compound	symmetry	system	theory	result
CrAs2 (chromium arsenide)	C2/m, No. 12	[001] axis strained uniaxially by +1.5%	OFR2	density of states within about 0.2 eV of the Fermi level 0.390 states/eV per atom; energy relative to the unstrained cell 2.057 meV/atom; uniaxial stress, positive in tension 3.256 GPa
intermetallic MoCu2	I4/mmm, No. 139	in the NbCu2 lattice	HISS+SOC	density of states within about 0.2 eV of the Fermi level 0.464 states/eV per atom; mean Fermi velocity 5.625 10⁵ m/s
intermetallic MoNi	Pmma, No. 51	-	DFT (LDA)	density of states within about 0.2 eV of the Fermi level 0.892 states/eV per atom; mean Fermi velocity 3.272 10⁵ m/s
WGe2 (tungsten germanide)	I4/mmm, No. 139	+1.5% [100] uniaxial strain, lateral dimensions fixed	WC	density of states within about 0.2 eV of the Fermi level 0.282 states/eV per atom; mean Fermi velocity 4.395 10⁵ m/s
TaNbMoNi	F-43m	on the lattice of TaNbMoRh	WC	density of states within about 0.2 eV of the Fermi level 1.165 states/eV per atom; mean Fermi velocity 3.066 10⁵ m/s; largest spin moment on one atom 0.000 μB
Hf2NiSi2 (hafnium nickel silicide)	Immm, No. 71	-	DFT (PBEsol)	density of states within about 0.2 eV of the Fermi level 0.612 states/eV per atom; shear modulus (Hill average) 111.5 GPa; Young's modulus (Hill average) 275.9 GPa; Poisson's ratio (Hill average) 0.237; longitudinal speed of sound in a polycrystal 5.607 km/s; transverse speed of sound in a polycrystal 3.291 km/s
intermetallic IrNi	P4/mmm, No. 123	-	DFT (LDA)	density of states within about 0.2 eV of the Fermi level 1.178 states/eV per atom; mean Fermi velocity 3.735 10⁵ m/s
HfNi2Si2 (hafnium nickel silicide)	I4/mmm, No. 139	at a pressure of 10 GPa	WC	density of states within about 0.2 eV of the Fermi level 0.529 states/eV per atom